First-principles data

Calculations on RbScSe2 (R-3m) with DFT-PBEsol yield a low-frequency dielectric constant of 15.2.
Calculations on Mg2BeHgZn2Te6 (C2) (+4.5% shear strain between [100] and [010]) with DFT-PBEsol (remark: doubtful) yield a low-frequency dielectric constant of 11.4.